First-principles data

Within DFT-r2SCAN, the (11-20) facet of AsCoO6Sr [P312, no. 149] (4.9 Å film) is found to have a net magnetic moment of 0.22 μB/atom.
Within vdW-DF2, the O_Se defect (3-fold site) in laitakarite (Bi4Se3) (1 in 12) is found to have a substitution energy of -0.82 eV.
Within PET-MAD-S 1.6 (machine-learned potential), the (001) facet of Al2HfPd8 [Immm, no. 71] (6.1 Å film) is found to have a surface energy of 1.61 J/m2.
The (110) surface of AuPb3 [I-42m] (8.5 Å film) was studied in DFT-r2SCAN (remark: doubtful), where its density of states within about 0.2 eV of the Fermi level equals 0.554 states/eV per atom.
The (001) facet of GePtZr [Pnma, no. 62] (3.8 Å film) was studied in DFT-r2SCAN, where its mean distance to the nearest neighbour equals 2.586 Å, its distance between the film's outermost nuclei equals 2.314 Å and its shortest distance between two atoms equals 2.508 Å.
Within mTASK, the Pb_Hg defect in zincblende HgSe [F-43m, no. 216] (1 in 16) is found to have a theoretical widest gap near the Fermi level of 0.434 eV and a theoretical gap between filled and empty levels of 0.434 eV. When undoped HgSe (F-43m) is measured, the band gap is 0.0 eV (zero-gap material).
The (11-20) surface of Ag2Cu7 [P-31m] (6.8 Å film) was studied in DFT-r2SCAN, where its surface energy equals 1.42 J/m2.
Within PBEsol+D3, BGe5N8 [Cc, no. 9] (middle pair) (remark: doubtful: the moment doesn't fit the electron count, so bands are partly filled on this k-mesh) is found to have a net spin moment of the cell of 1.5 μB and a largest spin moment on one atom of 0.225 μB.
The Va_H^0 defect in Ba4BrHN2 [R-3m, no. 166] (32-atom cell) was studied in DFT-r2SCAN, where its net spin moment of the cell equals 1 μB and its largest spin moment on one atom equals 0.044 μB.
Within PBEsol+U, AlIn2O6V [R3, no. 146] is found to have a largest spin moment on one atom of 1.863 μB.
Within DFT-PBEsol, the (110) facet of Al3LaSc2 [P4/mmm, no. 123] (4.9 Å film) is found to have a surface energy of 1.19 J/m2.
A neutral Pt vacancy (next to 7 Ni and 5 Pt) in Pt7Ni5 [P2/m] (24-atom cell, Pt-rich) was studied in DFT-HSE06 (remark: doubtful: it includes the strain energy of another functional's geometry), where its formation energy equals 1.63 eV.